r²SCAN gives Si (C2/m) a square root of the a-axis mean-square displacement of Si at 298 K of 0.082 Å, a root mean square displacement (RMSD) of Si along the crystallographic b axis at 298 K of 0.084 Å and a r.m.s. amplitude of thermal vibration of Si along the c-axis at T = 298 K of 0.081 Å.